Computed values

Formula  Space group  experiment  Method  Calculated band gap [eV]
C40 chromium disilicide  P6₂22  band gap 0.3 eV (300 K)  GW (G0W0@PBE)  0.47